Computed values

- thermal Ru ALD (precursor: Ru(acac)2(CO)2, reactant: H2O, substrate: Ru(10-11)), doses: 10 Pa for 2 s then 100 Pa for 10 s, with 5 s purges, acac: acetylacetonate: a mean-field microkinetic model on r²SCAN+rVV10//rev-vdW-DF2 (worse than guessing on published processes) (remark: this model missed its lab check; the precursor already loosens a ligand as it lands; the model has no sink for the precursor's carbon, so any that stays limits growth; no sign that the precursor is stable) highest temperature of the ALD window (scanned from 50 to 400 °C) 400 °C